compound  symmetry  method  remark  theoretical energy band gap [eV]
FeIr₂Cd₃  P4/mmm  HISS  not the ground state  0.00
KBr₂  C2/m  WC  -  2.16